Task: estimate the LDA result for CuAgH2O2 (P-4m2).
Answer: average DOS within approximately ±0.2 eV of the Fermi level 0.178 states/eV per atom

Q: What does PBEsol give for Si2CGe (R3m) (+0.5% strain applied along the [0001] axis)?
A: The average DOS within approximately ±0.2 eV of the Fermi level is 0.225 states/eV per atom.

Q: What does LDA give for Bi2CdS4 (bismuth cadmium sulfide) (I-42d) (at 6 gigapascals)?
A: The atomic volume is 19.9 Å^3/atom.

Task: estimate the LDA result for Cd8Se3Te5 (Pm) (Pm site ordering, fraction of unlike pairs = 54%).
Answer: atomic volume 30.9 Å^3/atom